With r²SCAN, we obtain for hexagonal yttrium nickel aluminum sulfide Y3NiAlS7 (P63) (T = 600 K) a frequency below which heat is carried in 100 nm grains (50%) of 47 cm-1 and a frequency below which heat is carried in 100 nm grains (90%) of 116 cm-1.